Calculated properties

crystal; space group; system; method; remark; result
orthorhombic vanadium titanium silicide VTiSi2; Cmmm, no. 65; under uniaxial strain of +3% in the [001] direction, other dimensions fixed; DFT-PBEsol; -; "near-Fermi-level density of states (DOS, window half-width ≈ 0.2 eV) 0.675 states/eV per atom; average v_F 3.181 10⁵ m/s; strain-induced change in total energy 9.898 meV atom⁻¹; uniaxial stress σ (positive in tension) 7.535 GPa"
PtCoOSe; R3m; +3% uniaxial strain along [11-20]; DFT-PBE; doubtful; near-Fermi-level density of states (DOS, window half-width ≈ 0.2 eV) 0.455 states/eV per atom
hexagonal Pd6GeSi2; P-6, no. 174; under uniaxial strain of +2% in the [0001] direction, other dimensions fixed; PBE+SOC; doubtful: the k-mesh, or the interpolation on it, may be too coarse; near-Fermi-level density of states (DOS, window half-width ≈ 0.2 eV) 0.223 states/eV per atom
trigonal SnSi3Ge4; P3m1, no. 156; +1% (11-20) biaxial strain; PBEsol+SOC; -; near-Fermi-level density of states (DOS, window half-width ≈ 0.2 eV) 0.049 states/eV per atom